Compound & Symmetry & System & Theory & Remark & Initial-state ΔBE(C 1s) vs. defect-free crystal (single atom at r = 3.3 Å from defect center) [eV] & Initial-state C 1s core-level binding-energy shift relative to the perfect crystal, averaged over 2 atoms 3.5 Å from the defect center [eV] & Initial-state ΔBE(C 1s) vs. defect-free crystal (single atom at r = 4.6 Å from defect center) [eV] \\
\hline
4H-SiC & P63mc & B on C's site next to interstitial C, 4H polytype, charge -1, on the C site with 4 Si at 1.89 Å & r2SCAN & such values missed their lab check & -0.43 & -0.30 & -0.60 \\